| crystal | symmetry | system | method | remark | result | expt. |
|---|---|---|---|---|---|---|
| SnGeSi14 | P-4m2 | - | rSCAN | - | reciprocal of the direction-averaged inverse hole effective mass 0.211 mₑ | - |
| LiNbO2 | P63/mmc | -2% biaxial strain in the (11-20) plane | optB88-vdW | - | reciprocal of the direction-averaged inverse hole effective mass 0.628 mₑ | - |
| NaCu3OS | R3m | - | r²SCAN | doubtful | reciprocal of the direction-averaged inverse hole effective mass 1.171 mₑ | - |
| gamma-WO$_{3}$ | - | - | GGA-PBE | doubtful: the cell's symmetry or starting geometry may have kept it from a lower structure | reciprocal of the direction-averaged inverse hole effective mass 1.650 mₑ | - |
| Al$_{3}$YLa$_{2}$O$_{9}$ | P-3m1 | +1.6% strain applied along the [11-20] axis | DFT-LDA | - | reciprocal of the direction-averaged inverse hole effective mass 0.873 mₑ | - |
| rutile TiO2 | P42/mnm | - | GGA-PBEsol | - | reciprocal of the direction-averaged inverse hole effective mass 2.917 mₑ | TiO2 (anatase, I41/amd): hole mass 0.8 m_e (298 K) |
| α-MoHg$_{2}$O$_{4}$ | - | +2.4% strain applied along the [001] axis | rev-vdW-DF2 | - | reciprocal of the direction-averaged inverse hole effective mass 0.562 mₑ; strain energy 1.632 meV atom⁻¹; uniaxial stress (tension positive) 1.449 GPa | - |
| ScSb3SeTe5 | Cm | - | DFT-LDA | - | reciprocal of the direction-averaged inverse hole effective mass 0.514 mₑ | - |
| cubic TiSrO$_{3}$ | Pm-3m | P = 5 GPa | GGA-PBEsol | doubtful | reciprocal of the direction-averaged inverse hole effective mass 1.093 mₑ | - |
| ordered Si$_{0.5}$Ge$_{0.5}$ | C2/m | - | GFN1-xTB (tight binding) | - | reciprocal of the direction-averaged inverse hole effective mass 0.161 mₑ | - |
| InScO$_{3}$ | P6$_{3}$/mmc | - | GGA-PBEsol | - | reciprocal of the direction-averaged inverse hole effective mass 1.401 mₑ | - |
| spinel Al$_{2}$CdO$_{4}$ | - | - | GGA-PBEsol | doubtful | reciprocal of the direction-averaged inverse hole effective mass 0.714 mₑ | - |
| MnRb$_{2}$Te$_{2}$ | Ibam | +3% [001]/[100] shear strain | GGA-PBEsol | - | reciprocal of the direction-averaged inverse hole effective mass 0.739 mₑ; maximum local spin moment 4.068 Bohr magnetons; strain energy 0.930 meV atom⁻¹; shear stress component 0.261 GPa | - |
| monoclinic Al1 Ga1 In2 O1 S5 | #8 | -3.6% uniaxial strain along [010] | mBJ | doubtful | reciprocal of the direction-averaged inverse hole effective mass 0.754 mₑ | - |
| AlNi$_{2}$VO$_{6}$ | R3 | - | r²SCAN | doubtful | reciprocal of the direction-averaged inverse hole effective mass 2.686 mₑ | - |
| Mg2GeO4 | Fd-3m | +2% biaxial strain in the (110) plane | DFT-LDA | doubtful | reciprocal of the direction-averaged inverse hole effective mass 0.898 mₑ | - |